Calculated properties

zinc-blende SZn [F-43m] | CHGNet 0.3.0 (machine-learned potential) | energy relative to the wurtzite structure: -4.64 meV/atom